r²SCAN+rVV10 predicts that a neutral native hafnium interstitial in tetragonal hafnium oxide (24-atom cell, Hf-rich) (remark: doubtful: it includes the strain energy of another functional's geometry) has a formation energy E_f of 4.7 eV.

MACE-MPA-0 (machine-learned potential) predicts that a neutral aluminum-site vacancy (14-fold site) in orthorhombic Ru₂CoAl₃ [Cmmm] (24-atom cell, from the pure elements) has a formation energy E_f of 3.8 eV.

SevenNet-0 (machine-learned potential) predicts that a neutral O interstitial in Li4TiO4 [Cmcm] (36-atom cell, from the pure elements) has a formation energy E_f of 0.8 eV.

PBEsol predicts that a neutral tantalum-site vacancy (site 1 of 2) in monoclinic YScTa₂O₈ [P2] (24-atom cell, from the pure elements) has a formation energy E_f of 17.6 eV.

SevenNet-0 (machine-learned potential) predicts that a neutral F vacancy in BaCdPF [P4/nmm] (32-atom cell, from the pure elements) has a formation energy E_f of 5.0 eV.

SevenNet-l3i5+D3(BJ) (machine-learned potential) predicts that a neutral C vacancy (site 4 of 5) in Ti2Si3C5 [R3m] (40-atom cell, from the pure elements) has a formation energy E_f of 0.7 eV.

r2SCAN gives neutral antisite sulfur on the selenium sublattice in a sheet of SnPbSSe (36-atom cell, from the pure elements) (remark: doubtful: it includes the strain energy of another functional's geometry) a formation energy E_f of -0.2 eV.

PBE+D3(BJ) predicts that a neutral native aluminum interstitial in rhombohedral ordered AlTe₀.₅Se₀.₅ [R3m] (52-atom cell, from the pure elements) has a formation energy E_f of 1.6 eV.

PBEsol gives a neutral native aluminum interstitial in trigonal Zr₄Al₂CN [P-3m1] (32-atom cell, from the pure elements) a formation energy E_f of -0.4 eV.

PET-MAD-S 1.6 (machine-learned potential) gives neutral antisite rhenium on the titanium sublattice (next to 12 Re and 4 Ti) in chi-phase Re₂₄Ti₅ (29-atom cell, Re-rich) a formation energy E_f of 0.2 eV.

revPBE gives a neutral magnesium-site vacancy in rhombohedral MgGeN₂ (magnesium germanium nitride) [R-3m] (28-atom cell, from the pure elements) (remark: doubtful: it includes the strain energy of another functional's geometry) a formation energy E_f of 4.7 eV.

PBE+D2 predicts that neutral lithium at an interstitial site in monoclinic MgH₄O₂Cl₂ [C2/m] (36-atom cell, from the pure elements) (remark: doubtful: it includes the strain energy of another functional's geometry) has a formation energy E_f of 1.0 eV.